We ran r²SCAN+rVV10 on Ba3GeO4 in Pmn2_1, orthorhombic and found that its total magnetic moment per atom is 0.00 Bohr magnetons per atom. We ran DFT-r2SCAN on ordered Na0.875Li0.125SrMnH6 in Cm, monoclinic and found that its ΔEf is -0.35 eV per atom. We ran DFT-r2SCAN on YZr4N5 in I4/m, tetragonal and found that its modulus of rigidity (G) is 158 GPa and its Young's modulus (Y) is 390 GPa. We ran DFT-r2SCAN on a dilute Ga solute in Ti3SiC2 in P63/mmc and found that its ΔH_sol(Ga on C site) is 3.53 eV, its enthalpy of solution of Ga substituting for C at the solubility limit is 4.10 eV and its volume change per Ga atom substituting for C is 12.7 Å^3.